Computed values

1. Ba3Mg4Ga4 in Immm: DFT-r2SCAN unscreened plasma energy of free electrons 2.39 eV, least unscreened plasma energy over polarisations 1.88 eV, lowest plasmon 10.98 eV, sunlight absorbed by an opaque piece 44 %, daylight through a 10 nm film 20 %, width of hyperbolic range 0.00 eV
2. Ti$_{3}$NiIr$_{2}$Al$_{3}$ in P$\bar{6}$2m, hexagonal: DFT-r2SCAN unscreened plasma energy of free electrons 1.40 eV, least unscreened plasma energy over polarisations 0.89 eV, lowest plasmon 16.53 eV, sunlight absorbed by an opaque piece 42 %, daylight through a 10 nm film 19 %, width of hyperbolic range 0.00 eV